With MS-B86bl, we obtain for AgScLa₂ (P4mm) (remark: doubtful: it includes the strain energy of another functional's geometry) a ΔH_f of -0.1 eV/atom.
With PBEsol, we obtain for Cu₁₃Pt₂ (0 0 1) (P-1) (film 10.9 angstroms in thickness) a work function Φ of 4.8 eV.
Calculations on a Ti-for-vanadium substitution (site 1 of 2) in V₂NbTa₃C₆ (P4mm) (1-in-8 replacement) with r²SCAN+SOC (remark: doubtful: it includes the strain energy of another functional's geometry) yield a ΔE_sub of -1.4 eV.
Calculations on an In-for-Tl substitution in TlY₃ (R-3m) (+0.75% (111) epitaxial strain, dopant fraction 1/9) with SOGGA yield a density of electronic states g(E) within roughly 0.4 eV on either side of the Fermi level of 1.216 states/eV per atom.
With PBEsol, we obtain for a (111) thin film of ZrRb₂Br₆ (≈12-Å-thick layer with the outermost Rb substituted by Tl, indices in the ordered crystal's lattice basis) a mean nearest-neighbor separation of 2.799 Å, a vertical height h between the lowest and highest atoms of 9.167 Å and a substituent–host nearest-neighbor distance in the film of 3.193 Å.
With r²SCAN+D3(BJ), we obtain for Sc₂YH₃I₆ (Cm) a ΔH_f of -1.4 eV/atom.
With r²SCAN+D3(BJ), we obtain for wurtzite CdS (P6₃mc) a calculated widest gap in the density of states around E_F of 1.669 eV and a calculated energy of the lowest unoccupied state relative to the highest occupied state of 1.669 eV. In the lab, it shows a band gap of 2.4 eV (greenockite).
Calculations on a P-for-Se substitution (site 3 of 4) in Mo₃TaSe₈ (Pmm2) (1-in-16 replacement) with r²SCAN+D3(BJ) yield a cell parameter a of 3.346 Å, a unit-cell parameter b of 12.72 Å, a lattice constant c of 5.797 Å, a doped-site bond distance d_avg, averaged over the 3 nearest neighbours of 2.397 Å and a volumetric strain based on volume per atom of -1.168 %.